V6Mo3Ru (space group P21/m, monoclinic); DFT-r2SCAN; mean Bader charge (V): 0.60 e; mean Bader charge (Mo): -0.72 e; mean Bader charge (Ru): -1.46 e